DFT-r2SCAN gives Ge3Si2O25P6 in P-31c an rms displacement of Ge along c at 298 K of 0.066 angstrom, an rms vibrational amplitude of germanium in a direction perpendicular to c at 298 K of 0.065 angstrom, an rms displacement of Si along c at 298 K of 0.067 angstrom, an rms vibrational amplitude of silicon in a direction perpendicular to c at 298 K of 0.064 angstrom, an rms displacement of P along c at 298 K of 0.070 angstrom and an rms vibrational amplitude of phosphorus in a direction perpendicular to c at 298 K of 0.064 angstrom.
DFT-r2SCAN gives CrInZnS4 in Imma a Cr a-axis RMS displacement at 298 K of 0.076 angstrom, a r.m.s. amplitude of vibration of chromium parallel to the b axis at 298 K of 0.079 angstrom, an rms displacement of Cr along c at 298 K of 0.076 angstrom, a S a-axis RMS displacement at 298 K of 0.082 angstrom, a r.m.s. amplitude of vibration of sulfur parallel to the b axis at 298 K of 0.085 angstrom and an rms displacement of S along c at 298 K of 0.083 angstrom.
DFT-r2SCAN gives Hf2ZrPt4Sb4 in I-42m an rms displacement of Sb along c at 298 K of 0.070 angstrom and an rms vibrational amplitude of antimony in a direction perpendicular to c at 298 K of 0.071 angstrom.
DFT-r2SCAN gives V2MgK2O7 in P42/mnm an rms displacement of K along c at 298 K of 0.132 angstrom, an rms vibrational amplitude of potassium in a direction perpendicular to c at 298 K of 0.181 angstrom, an rms displacement of Mg along c at 298 K of 0.120 angstrom, an rms vibrational amplitude of magnesium in a direction perpendicular to c at 298 K of 0.103 angstrom, an rms displacement of V along c at 298 K of 0.102 angstrom and an rms vibrational amplitude of vanadium in a direction perpendicular to c at 298 K of 0.098 angstrom.
r2SCAN+rVV10 predicts that CaCuVTe3 in P21/m has a V a-axis RMS displacement at 298 K of 0.103 angstrom, a r.m.s. amplitude of vibration of vanadium parallel to the b axis at 298 K of 0.119 angstrom, an rms displacement of V along c at 298 K of 0.113 angstrom, a Te a-axis RMS displacement at 298 K of 0.112 angstrom, a r.m.s. amplitude of vibration of tellurium parallel to the b axis at 298 K of 0.107 angstrom and an rms displacement of Te along c at 298 K of 0.107 angstrom.
DFT-r2SCAN predicts that TaK3F8 in P63mc has an rms displacement of K along c at 298 K of 0.137 angstrom, an rms vibrational amplitude of potassium in a direction perpendicular to c at 298 K of 0.140 angstrom, an rms displacement of Ta along c at 298 K of 0.115 angstrom, an rms vibrational amplitude of tantalum in a direction perpendicular to c at 298 K of 0.105 angstrom, an rms displacement of F along c at 298 K of 0.161 angstrom and an rms vibrational amplitude of fluorine in a direction perpendicular to c at 298 K of 0.156 angstrom.
r2SCAN+rVV10 predicts that GeAsP in P21 has a Ge a-axis RMS displacement at 298 K of 0.083 angstrom, a r.m.s. amplitude of vibration of germanium parallel to the b axis at 298 K of 0.083 angstrom, an rms displacement of Ge along c at 298 K of 0.138 angstrom, an As a-axis RMS displacement at 298 K of 0.095 angstrom, a r.m.s. amplitude of vibration of arsenic parallel to the b axis at 298 K of 0.095 angstrom and an rms displacement of As along c at 298 K of 0.126 angstrom.
DFT-r2SCAN gives ordered Hf0.75Zr0.25O2 in I-42m an rms displacement of Hf along c at 298 K of 0.069 angstrom, an rms vibrational amplitude of hafnium in a direction perpendicular to c at 298 K of 0.066 angstrom, an rms displacement of Zr along c at 298 K of 0.067 angstrom, an rms vibrational amplitude of zirconium in a direction perpendicular to c at 298 K of 0.066 angstrom, an rms displacement of O along c at 298 K of 0.074 angstrom and an rms vibrational amplitude of oxygen in a direction perpendicular to c at 298 K of 0.089 angstrom.